Simulation summary

SrCu$_{3}$Si$_{2}$ in P6$_{3}$/mmc, (10-10) surface plane, t$_{film}$ = 3.5 Å; PET-MAD-S 1.6 (machine-learned potential); surface energy σ 1.23 J m-2
Cs$_{2}$GeBr$_{6}$ in Fm-3m, neutral vacant Ge site, calculated in a cell of 36 atoms; BEEF-vdW; computed energy gap between occupied and unoccupied states 0.165 eV
Mg$_{2}$InCuAl$_{3}$Ge$_{2}$ in Amm2; DFT (PBEsol); volume per atom 17.9 Å3/atom
Ti$_{4}$Ir$_{3}$, film with its surfaces parallel to the (10-10) planes, ~13 Å thick; DFT (PBEsol); length of lattice vector a 4.419 angstrom; lattice constant b 7.452 angstrom; mean NN distance 2.528 angstrom; thickness d from the bottommost to the topmost atom 12.27 angstrom
IrBiO$_{4}$ in P2$_{1}$/c, (0 0 1) surface plane, t$_{film}$ = 3.7 Å; r2SCAN+D3(BJ); surface energy σ 0.85 J m-2
La$_{2}$HfO$_{5}$ in Cmcm, neutral vacant Hf site, calculated in a cell of 48 atoms; r2SCAN+D3(BJ); total spin moment m$_{s}$ of the cell 4 Bohr magnetons; largest single-site spin moment (m$_{max}$) 0.829 Bohr magnetons
ordered YTe$_{0.125}$Se$_{0.125}$S$_{0.75}$ in Immm; PET-MAD-S 1.6 (machine-learned potential); ΔH$_{f}$ -2.15 eV/atom
SnGe3O6 in R3; HSE06 hybrid DFT; median energy of optical excitations 8.559 eV
LiZrSe$_{2}$ in P-3m1; PET-OMAD-S (machine-learned potential); ΔH$_{f}$ -1.41 eV/atom
NaCuZnSnS$_{4}$ in I-4; HSE06 hybrid DFT; electron effective mass m* 0.23 m_e
Rb$_{3}$K$_{2}$CuAs$_{2}$ in R-3m; HISS; C44 4.63 GPa; maximum zone-centre vibrational frequency of the computational cell 259.1 cm⁻¹; ν$_{H}$ 0.296; isotropic aggregate V$_{P}$ 2.955 km s⁻¹; shear sound speed (polycrystalline) 1.591 km s⁻¹; Debye temperature from elastic wave velocities 164.8 K
Ti12InSn3 in Pmmm, neutral Ti vacancy (site 4 of 5), 32-atom cell; SCAN+rVV10; near-Fermi-level density of states (DOS, window half-width ≈ 0.4 eV) 1.386 states/eV per atom
Ag$_{2}$CrGaF$_{8}$ in Cmmm; DFT (PBEsol) (remark: doubtful); hole effective mass m$_{h}$* harmonically averaged over directions 4.417 m_e
Zn4SSePo2 in I-42m; DFT-LDA; ΔH$_{f}$ -0.26 eV/atom
TiCo$_{3}$ in R-3m, (0001) surface plane, t$_{film}$ = 12.3 Å; BEEF-vdW (remark: doubtful: it includes the strain energy of another functional's geometry); surface energy σ 2.26 J m-2
ordered Zr$_{0.5}$Ti$_{0.5}$IrCoZn in P-4m2, Ta substitutional on Zr, 1 of 4 replaced; r2SCAN meta-GGA; near-Fermi-level density of states (DOS, window half-width ≈ 0.4 eV) 0.449 states/eV per atom
Mg$_{2}$Pd$_{2}$In$_{3}$ in C2/m, (1 1 0) surface plane, t$_{film}$ = 7.8 Å; DFT-LDA; near-Fermi-level density of states (DOS, window half-width ≈ 0.2 eV) 0.416 states/eV per atom
Ni$_{2}$AuIn$_{2}$ in P3m1, Pd substitutional on Au (6-fold site), 1 of 6 replaced; HSE06 hybrid DFT (remark: doubtful: it includes the strain energy of another functional's geometry); energy of substitution -0.10 eV
NbSn$_{2}$S$_{4}$Se$_{2}$ in C2/m, 2D slab, thickness 1 layer; rVV10; work function φ 5.71 eV
BaOsTeO$_{6}$ in P312; HSE06 hybrid DFT (remark: doubtful); computed max. energy gap near E$_{F}$ 1.449 eV
Sc$_{5}$Sb$_{4}$Se in Immm; r2SCAN meta-GGA; near-Fermi-level density of states (DOS, window half-width ≈ 0.2 eV) 0.258 states/eV per atom
ordered Sn$_{0.5}$Ge$_{0.5}$S$_{0.25}$Te$_{0.75}$ in R3m, In substitutional on Sn (3-fold site), 1 of 8 replaced; HSE06 hybrid DFT (remark: doubtful: it includes the strain energy of another functional's geometry); energy of substitution -0.03 eV
BiMoN$_{3}$ in C2/c; DFT-LDA; hole effective mass m$_{h}$* harmonically averaged over directions 0.441 m_e
RhAg$_{3}$Zn$_{4}$ in P4/mmm, (1 1 0) surface plane, t$_{film}$ = 4.3 Å; HSE06 hybrid DFT (remark: doubtful: it includes the strain energy of another functional's geometry); surface energy σ 1.06 J m-2